the gas-phase reaction La(Me-amd)3 → La(Me-amd)2 + Me-amd, Me-amd: N,N'-dimethylacetamidinato by ωB97M(2)//PBE0-D3(BJ) (remark: not checked against measurements) => BDE at 298 K 450.6 kJ/mol
interstitial H at the (101)[010] symmetric tilt grain boundary in θ-CuAl2, one solute atom per 0.92 nm² by DFT (PBEsol) (remark: not checked against measurements; a lower structure of the clean boundary exists) => ΔW_sep per solute atom (Rice-Wang), solute at the most stable site of either fracture surface, negative for embrittlement -0.62 eV
gas-phase ion-pair formation e⁻ + Se(OEt)2 → Se(OEt)⁻ + OEt⁺ (rearranged) + e⁻ by ωB97M-V//ωB97X-D3(BJ) (remark: not checked against measurements) => thermodynamic threshold energy at 0 K 6.80 eV
monoclinic ZrO2 [P21/c], Pd migration by the interstitial mechanism, path: the lowest for long-range travel within one plane, charge 0 by HSE06 hybrid DFT (remark: not checked against measurements) => migration energy 2.36 eV, ΔV_m (> 0 if the migration barrier rises under compression) 10.8 Å³, biaxial strain sensitivity of the activation energy for migration, (001) plane, tension positive -124 meV/%, slope of the hopping barrier versus tensile strain for uniaxial loading along [100] -35 meV/%
monoclinic HfO₂, hydrogen–nitrogen complex (Hᵢ–N_O), charge -1, spin 1/2, on the O site with 3 Hf at a mean 2.08 Å, about C1 symmetry, nucleus: N with 1 H at 1.03 Å and 3 Hf at 2.10 to 2.17 Å, part of the defect, 2.15 Å from the atom with the most spin by r²SCAN on HSE06 geometries (remark: this charge is never the stable one; in a test radical the isotropic part was over 25% off the all-electron value) => isotropic hyperfine parameter A_iso of ¹⁴N 0.29 MHz, axial part b of the ¹⁴N hyperfine interaction (A∥ = a_iso + 2b) -0.12 MHz
4H-SiC, carbon–magnesium complex (Cᵢ–Mg_Si), 4H polytype, charge state -2, point group Cs by r2SCAN meta-GGA => C-C bond distance at the defect site 1.332 Å, net spin magnetic moment 0 μB
amorphous indium gallium zinc oxide with an atomic ratio of In:Ga:Zn = 1:1:2, O atom (bonded to 1 In, 1 Ga and 1 Zn; 3.79 Å from the defect) at interstitial H (charge -1; as a hydroxyl; nearest metals Zn at 2.5 Å, In at 2.6 Å, Zn at 2.6 Å, Zn at 2.9 Å and Zn at 3.0 Å) by r2SCAN meta-GGA (remark: not checked against measurements; a learned potential made the glass; it may ionize in a larger cell; metals trap two of the electrons, and in HSE06 such forms are almost never as stable as charge +1; includes a lasting rearrangement of the glass; without the cell's charged background, about 0.2 eV higher per unit of positive charge; with the core hole its sign may differ) => ΔE_B(O 1s, initial state) with respect to the pristine-film O average -0.19 eV, O 1s BE shift (initial state only, same atom, defective minus pristine) -0.03 eV
gaseous AuMe2(PMe3), name: dimethyl(trimethylphosphine)gold by ωB97X-D3(BJ) => highest Hirshfeld spin population among the methyl ligands 0.44, spin population on PMe₃ (Hirshfeld) 0.07
interstitial H near the interface of amorphous Al2O3 on β-Ga2O3(-201), distance to interface 1 = 5.3 Å, in a-Al₂O₃, CN(O) = 1 at q = +1, CN(Al) = 2 at q = -1 by TASK (remark: one site in one model; the same calculation in HSE06 missed its lab check) => ε(+1/-1) − E_VBM(β-Ga₂O₃) 3.92 eV
single-silanol-terminated (101) surface of α-cristobalite SiO₂ with a hydroxyl density of 4.9 nm⁻², etch step (*O)2ZrF2 + H2O(g) → (*O)ZrF2(OH)···*OH (H2O adding across the Zr-O back bond; once the site has reacted with 1 HF; Zr in place of the reacting Si atom; the site also has a dative bond to *OH), 1.63 nm² supercell by RPBE//r²SCAN+rVV10 (remark: r2SCAN+rVV10 missed its lab check on barriers) => ΔE‡ relative to the adsorbed reactants 0.75 eV, ΔE_TS vs. isolated reactants 0.35 eV, E_a (reverse) 0.05 eV
bare Mo(110) surface, reaction MoO2Cl2 → MoO2Cl* + Cl* at a full inhibitor layer of trimethoxy(propyl)silane (bound by Si(nPr)(OMe)3 → SiC5H13O2* + CH2O* + ½ H2; 2.0 per nm²), 1.54 nm² surface unit cell by r²SCAN+rVV10 (remark: not checked against measurements; the inhibitors move aside, over an unknown barrier; the top may be a constrained point on the way into the layer) => saddle-point energy relative to the isolated reactants -0.60 eV
aqueous Ge(OH)₂F-SiH₃ + F⁻ reaction (Ge–Si cleavage, SiGe cluster model), 3 additional explicit water molecules, 1 M etchant, associative pathway, not the lowest path found by r²SCAN-D4/SMD//B3LYP-D4 (remark: this method missed its lab check; ωB97M-V's barriers for Ge and SiGe are far above those from measured etch rates) => maximum Gibbs energy rise from the reactants or any minimum to a later transition state at 25 °C 152.0 kJ/mol
otherwise H-passivated (110) surface of Si, band of the Si-H stretch of SiH bonded to three Si (2 modes per cell) at the reacting site before the step BH3(g) → BH2* + H* (at two bonded surface atoms (bare Si and bare Si)), 1.3 nm² supercell by DFT (PBEsol) => average bond length for the stretching mode 1.510 Å
free-standing wz-ZnO(0001) (bulk space group P6_3mc, thickness of 2 cation layers), 2 H⁺ on the negative surface balanced by as many OH⁻ on the positive surface, adsorbed in a 36 Å² (2×2) cell by r²SCAN+rVV10 (remark: not checked against measurements) => average bond length d_avg of O coordinated to 4 metal atoms at the surface with positive polarization charge 1.99 Å, ⟨q_Bader⟩ of O_4c at the positive polar surface -1.26 e, average M–(μ_3-OH) bond length at the P+ surface 2.16 Å, average Bader charge q_B of OH bridging 3 cations on the positively polarised face -0.69 e
c-C(CCH)CCHCHCH/Ir(211) by RPBE//rev-vdW-DF2 (remark: the same calculation in rev-vdW-DF2 missed its lab check) => E_f (vs. CH₄(g), H₂(g)) 9.12 eV
K adatom on freestanding monolayer 1T-ZrS₂ by HSE06 hybrid DFT (remark: depends on the cell's size; not checked against measurements) => binding energy of the free neutral atom to the sheet (positive if bound) 2.66 eV
gaseous PtF6, name: platinum hexafluoride by ωB97M-V//ωB97X-D3(BJ) => cation energy change on optimisation from the neutral molecule's geometry -0.15 eV, anion energy change on optimisation from the neutral molecule's geometry -0.18 eV
the aqueous cleavage of the Si-N bond of Si(NH2)3-NHSi(NH2)3 (a cluster model of silicon nitride) by HF2⁻, 3 further explicit waters, etchant at 1 mol/L, associative path by PBE0-D3(BJ)/SMD//B3LYP-D4 (remark: this method missed its lab check; in ωB97M-V/SMD it lies below a neighboring minimum, so is no barrier from that side) => G(TS2) − G(separated reactants) for H transfer at 25 °C 17.8 kJ/mol
amorphous InGaZnO4 of low density (5.53 g/cm³), Zn atom (bonded to 4 O; 3.09 Å from the defect) at interstitial H (charge -1; as H on metal; nearest metals Zn at 1.6 Å, Zn at 1.7 Å, Zn at 2.9 Å, Zn at 3.1 Å and In at 3.3 Å) by HSE06 on r²SCAN geometries (remark: such values missed their lab check; a learned potential made the glass; usually not the lowest form at this charge) => ⁶⁷Zn quadrupole coupling constant (C_Q) 22.6 MHz
Ru [P63/mmc], adsorbed atomic H on the (0001) surface, unreconstructed, with the B step (close-packed, with a triangular microfacet), on the vicinal (01-19) surface with terraces 10.5 Å wide on average, between A and B steps in turn, one H per 8.1 Å of step, with H at the step, in an fcc hollow, bonded to 2 Ru of the step's edge and 1 Ru of the terrace by DFT (PBEsol) (remark: not checked against measurements) => E − E(most stable terrace site) -0.03 eV
a-Ta₂O₅ slab with 4.7 surface OH per nm², tetrakis(dimethylamido)hafnium adsorbed on a full inhibitor layer of butanethiol (bound by BuSH + OH* → C4H9S* + H2O; 3.1 per nm²), less one molecule per cell,, 1.27 nm² surface unit cell by r²SCAN+rVV10 (remark: not checked against measurements; one patch of a glass that a learned potential made; the slab has a lower form) => molecular E_ads, negative for exothermic adsorption -1.63 eV
the aqueous cleavage of the Sn-O bond of Sn(OH)3-OSn(OH)3 (a cluster model of SnO2) by H3PO4, 3 further explicit waters, etchant at 1 mol/L, an alternative to the lowest path found, a path on which the metal first binds the new group by ωB97M-V/SMD//B3LYP-D4 (remark: this method missed its lab check; the metal has fewer neighbors than in many solids, so may react far more easily than its film; the metal may hold too few waters; ωB97M-V's barriers on metals are below measured ones; forms with a further bridge, which can be much lower, were left out) => maximum Gibbs energy rise from the reactants or any minimum to a later transition state at 25 °C 49.1 kJ/mol
GeSi₃ [No. 115], lanthanum substitutional on silicon (La_Si), ordered alloy, Wyckoff position 2g with 2 Si and 2 Ge neighbors at an average distance of 2.38 Å, most favorable growth conditions for this defect, Δμ_La = -2.26 eV, Δμ_Si = 0 eV by r²SCAN with HSE06 band edges (remark: not converged with the cell's size; not checked against measurements) => E_form at the VBM (q = +1) 4.07 eV, E_form at the VBM (q = 0) 4.45 eV, E_form at the VBM (q = -1) 5.04 eV, defect formation energy at mid-gap 4.45 eV
β-Ga₂O₃, vacancy–fluorine complex (V_Ga–F_O), charge 0, spin 1, on the Ga site with 4 O at a mean 1.84 Å and the O site with 3 Ga at a mean 1.91 Å, about C1 symmetry, nucleus: Ga with 4 O at 1.83 to 1.87 Å, 3.53 Å from the atom with the most spin by r²SCAN on HSE06 geometries => ⁶⁹Ga quadrupole coupling constant -21.1 MHz, net spin within the atom's Voronoi cell -0.005 electrons